Computed values

We ran AM05 on D019 WCo3 (P63/mmc) (remark: doubtful: the smearing may have much effect on the result) and found that its largest single-site spin moment (m_max) is 0.001 μB.

We ran revPBE on monoclinic KLaPdO₃ (C2/m) (remark: doubtful: it includes the strain energy of another functional's geometry) and found that its ΔHf is -1.84 eV atom⁻¹.